Computed values

r²SCAN+rVV10 predicts that NaBr11 (P-1) has an average volume per atom of 32 Å³/atom.
r²SCAN+rVV10 gives PbAc2Br2 (R-3m) an average Bader volume per Pb atom of 49.8 Å^3, an average Bader volume per Ac atom of 29.3 Å^3 and an average Bader volume per Br atom of 43.1 Å^3.